Calculations on CuRbPS4 in I4/mcm with r2SCAN+rVV10 yield a G-modulus of 7.9 GPa, a Young's modulus of 20.6 GPa, a Poisson ratio (ν) of 0.31, a density of 2.59 g cm⁻³, a bulk modulus under hydrostatic loading of 15.0 GPa and a universal anisotropy factor AU of 7.3.

With r2SCAN, we obtain for the scandium nickel boride ScNiB4 in Pbam (remark: metallic, and in good metals electrons carry most of the heat) a Pugh's ratio B/G of 1.42, a longitudinal acoustic velocity of 9.58 km/s, a shear wave velocity of 5.77 km/s, an average speed of sound of 6.38 km/s, a Debye temperature of 923 K and a κ_min of 2.8 W/(m·K).

With r2SCAN+rVV10, we obtain for C15H10N2O2S in Cc an average Bader volume per C atom of 10.3 Å3, an average Bader volume per H atom of 6.2 Å3, an average Bader volume per O atom of 16.2 Å3, an average Bader volume per N atom of 14.8 Å3 and an average Bader volume per S atom of 27.4 Å3.

Calculations on Mo2Ra3O6N2 in R-3m with HSE06 yield a computed direct band gap of 4.54 eV, a computed Eg^SOC of 4.38 eV and a computed direct gap Eg,dir with spin-orbit coupling included of 4.54 eV.

With r2SCAN, we obtain for YMgCu2 in Fm-3m an electronic DOS at the Fermi energy of 0.71 per eV per atom.

With r2SCAN, we obtain for Hf4SnC2Bi in P-6m2 an abs(CQ) for Bi of 445 MHz and a highest zero-field quadrupole resonance frequency of the Bi nuclei of 74.2 MHz.

With r2SCAN + spin-orbit coupling, we obtain for Al2Ga2Sb2O9 in Pbam a spin splitting ΔEVB of 0.00 meV, a VB spin-splitting coefficient α of 0.00 eV Å, a magnitude of the conduction-band spin splitting of 0.00 meV and a spin-splitting parameter α of the conduction band of 0.00 eV Å.

With r2SCAN+U, we obtain for PtMnGeO6 in P-31c an absolute value of the spin moment μS at the Mn site (SOC included) of 2.78 μB and a spin contribution to the total magnetic moment with SOC of 3.01 μB per formula unit.